Simulation summary

gaseous Me2O, name: dimethyl ether | G0W0@ωB97X-D3(BJ)//ωB97X-D3(BJ) | ionization energy of occupied level 1, counted from the highest, degenerate levels grouped: 10.3 eV | ionization energy of occupied level 2, counted from the highest, degenerate levels grouped: 12.1 eV | ionization energy of occupied level 3, counted from the highest, degenerate levels grouped: 13.8 eV | ionization energy of occupied level 4, counted from the highest, degenerate levels grouped: 14.4 eV | ionization energy of occupied level 5, counted from the highest, degenerate levels grouped: 16.5 eV | ionization energy of occupied level 6, counted from the highest, degenerate levels grouped: 16.5 eV
isolated In atom on a single MoTe2 layer, no chemical reaction with the support | r2SCAN+rVV10 (remark: this method missed its lab check) | adsorption energy relative to the isolated gas-phase atom (positive = exothermic): 1.31 eV
Si-site P complexed with H in the vicinity of the Si(001)–HfO2 interface, at a depth of 0.4 Å in Si, measured from interface 1 between its upper (001) face and HfO2 | HISS (remark: one site in one model; includes a wider rearrangement of the stack; not checked against measurements) | binding energy referenced to a single H atom in vacuum (Fermi level midway between the Si VBM and CBM, positive for exothermic binding): 1.66 eV | BE relative to gas-phase atomic H (E_C − E_F = 0 in Si, positive = favorable binding): 2.99 eV
the gas-phase ion-pair formation e⁻ + CrO2(OEt)2 → CrO(OEt)2⁺ + O⁻ + e⁻ | ωB97M-V//ωB97X-D3(BJ) (remark: not checked against measurements; the double hybrid and the other functionals disagree) | thermodynamic threshold energy at 0 K: 10.91 eV
Mo diffusion along the coincidence interface of Ru(0001) with Ta-terminated WC-type TaN(0001), near-coincidence 16:13 cell, rotated through 13.9°, TaN layer under 2.2% and 2.2% in-plane strain | RPBE (remark: the same calculation in r2SCAN missed its lab check; an idealized interface; metastable, as the host can rebuild around the defect) | activation energy for diffusion along [2-1-10] (including any defect formation energy): 3.92 eV | activation energy for diffusion along [01-10] (including any defect formation energy): 3.92 eV | activation energy difference relative to bulk diffusion, along the easiest direction: -0.97 eV | lowest grain-boundary diffusion activation energy relative to bulk, including the segregation energy: -1.08 eV
the first intermediate in the aqueous cleavage of the Si-O bond of Si(OSiH3)F2-OSiH3 (a cluster model of SiO2) by H3PO4, 4 further explicit waters, etchant at 1 mol/L, associative path; at this point: adduct | B3LYP-D4/C-PCM | silicon–oxygen separation along the bond to the leaving group: 1.665 Å
α-Al2O3 (R-3c), Y on Al's site next to Y on Al's site, charge +1, spin 1/2, about C1 symmetry, nucleus: Al with 6 O at 1.85 to 1.97 Å, 1.88 Å from the atom with the most spin | DD-PBE0 on HSE06 geometries (remark: the isotropic part lacks core polarization) | ²⁷Al isotropic hyperfine coupling constant: -15.5 MHz | ²⁷Al dipolar hyperfine coupling b (A_∥ = a_iso + 2b): 0.84 MHz
gaseous Pt(OH)(Me-amd), name: (N,N'-dimethylacetamidinato)(hydroxo)platinum | G0W0@ωB97X-D3(BJ)//ωB97X-D3(BJ) (remark: not checked against measurements) | ionization energy of occupied level 25, counted from the highest, degenerate levels grouped: 30.0 eV